Calculated properties

1. Mo(110) slab with a p(2×1) array of O adatoms in threefold-coordinated hollows (½ monolayer), surface Mo atom (bonded to O and 10 Mo, and to C of the adsorbate; 1.1 Å below the adsorbate-free surface's top heavy atom; one of 2 alike) beside reacted AlMe2(OiPr) (split into C4H10AlO (on Mo and O) and CH3 (on Mo)), coverage 0.89 per nm²: r2SCAN ΔSCF on r2SCAN+rVV10 geometries (remark: its lab check passed, but had no case like this; other products may be lower) core-level Mo 3d5/2 binding energy (from the Fermi level, calibrated to one measured line) 227.99 eV, core-level Mo 3d5/2 binding-energy shift (relative to the substrate's own line) 0.09 eV, initial-state part of the Mo 3d5/2 shift (relative to the substrate's own line) 0.29 eV, final-state (screening) part of the Mo 3d5/2 shift (relative to the substrate's own line) -0.20 eV